Calculated properties

crystal; space group; functional; largest single-site spin moment (m_max) [μ_B]
WVSe2Te2; P-6m2; DFT (LDA); 0.635